We ran r2SCAN+rVV10 on SrLa2Bi2 (P4/mbm) and found that its states at the Fermi level is 0.29 per eV per atom.

When SrLaPtAu (Amm2) is calculated with r2SCAN, the states at the Fermi level is 0.72 per eV per atom.

When NiAgIn (Cmcm) is calculated with r2SCAN, the states at the Fermi level is 0.46 per eV per atom.

When Mg16Al12Ge (R3m) is calculated with r2SCAN, the states at the Fermi level is 0.34 per eV per atom.